{"formula": "Hf2Ta2C3", "sg": "C2/m, monoclinic", "case": "(100) facet, terminated by half a layer of C over Hf", "xc": "r2SCAN", "specific surface energy [J m⁻²]": 3.24}
{"formula": "Sc2TeS2", "sg": "Immm, orthorhombic", "xc": "r²SCAN+rVV10 with HSE06 band edges", "p-type doping limit above the VBM [eV]": 0.43, "depth of the n-type pinning level below EC [eV]": -0.24}